First-principles data

compound & case & functional & remark & shortest Rh-Rh bond distance [angstrom] & Rh-Rh bond length (max) [angstrom] & Rh–C bond length to the adsorbate [angstrom] \\
\hline
adsorbate-free Rh(111) & surface Rh atom (bonded to 9 Rh, and to C of the adsorbate; 0.1 Å above the adsorbate-free surface's top heavy atom; one of 2 alike) beside reacted thiophene (rearranged), adsorbate coverage of 1.01 per nm² & r²SCAN+rVV10 & other products may be lower & 2.63 & 2.84 & 2.06 \\